compound  space group  case  functional  result  expt.
LiAgO  P-42m, No. 111  -  DFT-HSE06  calculated widest gap near the Fermi level 1.988 eV; calculated gap between filled and empty levels 1.988 eV  -
ordered Mg0.4Cd0.2Hg0.4S  I-4m2, No. 119  -  PBE+D3  elastic Debye temperature 197.9 K  -
PtSe2  -  sheet  GFN1-xTB (tight binding)  calculated band gap 1.03 eV  -
WCu(110) surface  Cmme, No. 67  d_slab = 10.2 Å  DFT (LDA)  surface energy 2.71 J/m2  -
Hf3W3Mo2N8  Pm, No. 6  -  DFT (LDA)  volume 10.3 Å³/atom  -
C (carbon)  -  substitutional Li dopant in a sheet, 3.12% Li substitution  r²SCAN+rVV10  net spin moment of the cell 3 μB; largest spin moment on one atom 0.314 μB  -
rock-salt GaN  Fm-3m  (001) surface, 8.4 Å film  DFT-PBE  electron affinity 4.25 eV  GaN (wurtzite, P63mc): electron affinity 4.1 eV (298 K)
ZnO (zinc(II) oxide)  -  (10-10)-oriented film, ~11 Å thick, outermost Zn replaced by Cd  PBE0@PBE  ionization energy 6.87 eV  -